Simulation summary

crystal; symmetry; functional; electron mass parallel to the b-axis [m_e]; electron effective mass in a direction tilted 3 degrees from the perpendicular to the ab plane [m_e]; electron mass 3° off the a-axis [m_e]
PbFe(SeO₄)₂; C2/m, no. 12; r2SCAN+U; 0.44; 0.66; 0.94